Calculated properties

GW (G₀W₀@r2SCAN) predicts that Be2Zn3SSe4 (I-4m2) has a calculated smallest direct gap of 3.349 eV. r2SCAN gives orthorhombic Fe$_{3}$Co (Immm, no. 71) a largest Fe–ligand distance in the first coordination shell of 2.496 Å. HSE06+BSE predicts that trigonal Mg$_{2}$PbCl$_{6}$ (P$\bar{3}$1m, no. 162) (+3% biaxial strain in the (0001) plane) has a lowest direct exciton binding energy of 0.714 eV, a lowest bright exciton energy of 4.429 eV and a BSE refractive index at 589 nm of 2.079. PBEsol predicts that Ni3ZnO7 (R-3) (remark: doubtful) has a harmonic mean of the directional hole effective masses of 5.407 m₀. r2SCAN gives tetragonal La$_{2}$HfRh$_{4}$Ge$_{3}$ (P$\bar{4}$m2, no. 115) (+2% biaxial strain in the (100) plane, other dimensions held) an electronic DOS in a window of about ±0.2 eV centered on the Fermi energy of 0.515 states/eV per atom, a total energy per atom referenced to zero strain of 13.31 meV atom⁻¹ and an average in-plane normal stress (+ tensile, − compressive) of 5.370 GPa. SevenNet-l3i5 (machine-learned potential) gives monoclinic Cd$_{2}$Sn$_{3}$O$_{8}$ (C2/m, no. 12) (remark: without LO-TO splitting) a highest optical phonon frequency at Γ of 613 cm^-1. HSE06 predicts that trigonal RuCoCu$_{2}$Al$_{6}$ (P3m1, no. 156) has a calculated bandgap energy of 0.0 eV. PET-OMat-S (machine-learned potential) gives hexagonal Cr$_{3}$GaC$_{2}$ (P6$_{3}$/mmc, no. 194) an enthalpy of formation of -0.1 eV per atom.